First-principles data

Ta substituting for W in WZn6 [Fm-3m] (1 in 4) was studied in AM05 (remark: doubtful: it includes the strain energy of another functional's geometry), where its ΔE_sub equals 0.5 eV.
Within PET-OMat-S (machine-learned potential), YIr4Ge6 (yttrium iridium germanide) [#121] (remark: without LO-TO splitting) is found to have a highest optical phonon frequency at Γ of 280 cm⁻¹.
Within r2SCAN, Ba2Nb13ZnO18 [Fmm2] is found to have an electronic density of states near the Fermi level (within about 0.4 eV) of 0.274 states/eV per atom.
Within PBEsol, a (001) film of TaPd2 (about 12 Å thick) is found to have a work function φ of 5.2 eV.
Within r2SCAN, Hf3AlN [Cmcm] is found to have a unit-cell parameter a of 3.310 angstrom, a unit-cell parameter b of 11.34 angstrom and a lattice parameter c of 8.854 angstrom.
Neutral copper on the scandium site (Cu_Sc) in CaScCu2Ge2 (calcium scandium copper germanide) [#164] (vs. pure elements, 24 atoms/cell) was studied in r2SCAN, where its energy of formation equals 2.9 eV.
CFe2ScSi [#63] was studied in SevenNet-l3i5 (machine-learned potential), where its modulus of rigidity (Hill average) equals 49.02 GPa, its Hill-averaged Young's modulus equals 133.7 GPa, its Hill-averaged Poisson ratio equals 0.364, its longitudinal acoustic velocity (polycrystalline average) equals 6.559 km s⁻¹, its transverse elastic wave velocity in the polycrystal equals 3.037 km s⁻¹ and its Debye temperature derived from elastic moduli equals 441.2 K.
Within TM, a neutral Ta-on-Li antisite in Li3BaTa4O12 [Im-3] (40-atom cell, from the pure elements) (remark: doubtful: it includes the strain energy of another functional's geometry) is found to have an energy of formation of 4.6 eV.
Within MACE-MPA-0 (machine-learned potential), AlGa2InPSb3 [#6] is found to have an E_f of -0.2 eV atom⁻¹.
Within HSE06, a neutral tellurium vacancy (V_Te) (site 1 of 3) in Hg6SeTe5 [#3] (vs. pure elements, 24 atoms/cell) (remark: doubtful: it includes the strain energy of another functional's geometry) is found to have an energy of formation of 1.0 eV.
Bismuth incorporated on the palladium sublattice (Bi_Pd) in atokite (Pd3Sn) (1 out of 24) was studied in rSCAN (remark: doubtful: it includes the strain energy of another functional's geometry), where its ΔE_sub equals 2.1 eV.
NaAuO2 [Cmcm] was studied in r2SCAN, where its E_f equals -0.9 eV atom⁻¹.
The (010) surface of SrZnGa [Imm2] (11.3 Å film) was studied in r2SCAN (remark: doubtful), where its electronic density of states near the Fermi level (within about 0.2 eV) equals 0.410 states/eV per atom.
The (001) surface of Ba2NbO4 (barium niobium oxide) [#139] (13.2 Å thick) was studied in r2SCAN, where its work function φ equals 2.3 eV.
Within PET-OMat-S (machine-learned potential), Cs2KRbCa4Bi4 [I4mm] is found to have an E_f of -0.7 eV atom⁻¹.
Within PBEsol, CuSnSbSe3 [P21/m] (remark: doubtful: the gap is so narrow that the bands may be inverted) is found to have a me* of 0.21 m_0.